HSE06+TS (on r2SCAN+D4's structures) run on Ge2Si5H2 (Cm), scheme: MBD-FI, parts: layers finished: exfoliation energy in HSE06+TS = 7.7 meV/Å²
DFT (r2SCAN) run on CrY2O6 (C2/c) finished: density = 4.90 g/cm³, energy above competing phases = -6 meV/atom, cohesive energy = 6.20 eV/atom
hybrid DFT (HSE06) run on ferrous selenide (FeSe) (I-4m2) finished: calculated band gap = 2.57 eV
DFT-LDA run on RuV3Si8 (P4/mmm), (111) surface finished: work function = 5.08 eV
r2SCAN+rVV10 run on Mg3Mn2(CN2)5 (C2/m) finished: volume = 10.9 Å³ per atom
r2SCAN+rVV10 run on IrGd2Te (P21/m), (001) surface finished: surface energy = 0.67 J/m²
r2SCAN+U run on chromium(III) molybdate (Cr2Mo3O12) (R-3c) finished: density = 3.35 g/cm³, energy above competing phases = -20 meV/atom
DFT (PBEsol) run on Mo4TaC5 (P63/mmc) finished: bulk modulus = 361 GPa
DFT (r2SCAN) run on Al4Au8Ca (I4/mmm) finished: volume = 17.7 Å³ per atom
hybrid DFT (HSE06) run on tin(II) sulfate (SnSO4) (I41/amd) finished: calculated least direct gap = 5.27 eV, calculated band gap with spin-orbit coupling = 5.17 eV, density = 4.09 g/cm³, energy above competing phases = 90 meV/atom [expt.: SnSO4 (orthorhombic, Pnma): density = 4.15 g/cm³ (298 K)]
r2SCAN+rVV10 run on HfSb (P63/mmc) finished: net magnetic moment = 0.00 μB per atom
r2SCAN+rVV10 run on TlRhO4H2 (C2/c) finished: density = 7.28 g/cm³, energy above competing phases = 38 meV/atom, cohesive energy = 3.99 eV/atom
r2SCAN+rVV10 run on Zr2Sc2C3Cl2 (P-3m1) finished: volume = 15.6 Å³ per atom
DFT (r2SCAN) run on BaMn3Co8Ge3As2 (P4/mmm) finished: surface energy of the lowest termination of the easiest face = 0.68 J/m², work function of the lowest termination of the easiest face = 1.28 eV
DFT (r2SCAN) run on lead monoxide (PbO) (I41/a), (101) surface (remark: on (101), next to O and Pb) finished: energy of H2's fragments side by side in r2SCAN = -0.95 eV
DFT (r2SCAN) run on SrO2 (I41/acd) finished: density = 4.65 g/cm³, energy above competing phases = 71 meV/atom, cohesive energy = 4.52 eV/atom [expt.: SrO2 (tetragonal, I4/mmm): density = 4.78 g/cm³ (298 K)]